Simulation summary

r²SCAN+rVV10 run on tetragonal tellurium dioxide (110) with an orthorhombic silver thiophosphate (010) overlayer finished: work of separation = 0.329 J/m2, minimum distance across the interface d_min = 2.42 Å, interfacial dipole = 0.740 eV
r²SCAN+rVV10 run on film of platinum(111) on lanthanum indate (100) finished: film–substrate separation = 1.97 Å